At the PET-MAD-S 1.6+D3(BJ) (machine-learned potential) level, AgCuGa2Te3S [No. 8] (ε_biax = +3% in the (001) plane) (remark: without LO-TO splitting) shows an ω_max(Γ) of 297 cm^-1. According to MACE-MPA-0 (machine-learned potential), ditantalum silicide (Ta2Si) [No. 140] (ε_[100] = -1.2%, uniaxial) (remark: without LO-TO splitting) has an ω_max(Γ) of 385 cm^-1. According to r2SCAN, Si13C [I-4m2] (on the lattice of Ge13C) (remark: without LO-TO splitting) has an ω_max(Γ) of 514 cm^-1. According to r2SCAN, InGa5BSb7 [R3m] (remark: without LO-TO splitting) has an ω_max(Γ) of 545 cm^-1.